rhombohedral AlCu5Ir in R3m, No. 160 by HSE06 (remark: doubtful) => density of states within about 0.2 eV of the Fermi energy 0.313 states/eV per atom
Hf2CAs in P63/mmc, -2% biaxial strain in the (0001) plane by r2SCAN => density of states within about 0.2 eV of the Fermi energy 0.488 states/eV per atom, energy difference ΔE with respect to the unstrained lattice 12.92 meV per atom, mean in-plane stress σ∥ (positive = tensile) -6.295 GPa
NbV4Rh in F-43m, +3% uniaxial strain along [001], other dimensions held by r2SCAN => density of states within about 0.2 eV of the Fermi energy 1.260 states/eV per atom, energy difference ΔE with respect to the unstrained lattice 10.89 meV per atom, applied uniaxial stress (σ > 0 for tension) 7.840 GPa
Ni2GeSi in P21 by PBEsol => density of states within about 0.2 eV of the Fermi energy 0.379 states/eV per atom
trigonal CrGa2S4 in P-3m1, No. 164 by rVV10 => density of states within about 0.2 eV of the Fermi energy 0.572 states/eV per atom, spin polarisation of the electronic states near the Fermi level 48.99 %, elastic stiffness c11 61.66 GPa, elastic stiffness c12 43.88 GPa, elastic stiffness c13 17.07 GPa, elastic stiffness c33 61.51 GPa
tetragonal MoPt4Rh3 in I4/mmm, No. 139 by PBEsol => density of states within about 0.2 eV of the Fermi energy 1.261 states/eV per atom
trigonal Mo3Ru2V4 in P-3m1, No. 164, at 8 GPa by M06-SX => density of states within about 0.2 eV of the Fermi energy 0.345 states/eV per atom
Heusler Co2FeSi by optPBE-vdW (remark: doubtful: the average over energy may be far from the value at the Fermi level itself, and can even change the other way) => density of states within about 0.2 eV of the Fermi energy 1.216 states/eV per atom